Crystal  Case  Method  Remark  Result
beta-Si3N4  N_Si, lowest formation energy configuration for each q  HSE06  not checked against measurements  charge-state transition level (+/0) referenced to the VBM 1.18 eV; pressure coefficient of the energy separation from the VBM up to the (+1/0) level 35 meV/GPa; pressure derivative of the (+1/0) level depth below the conduction-band minimum -21 meV/GPa
YF3 (010) surface  reaction Y* + 3 F* + pyridine(g) → Y vacancy + YF3(py)(g) (py = pyridine) at a top Y atom (originally bonded to 8 F), 1.66 nm² surface cell  r2SCAN+rVV10  not checked against measurements  ΔE_rxn per atom removed (overall reaction) 5.09 eV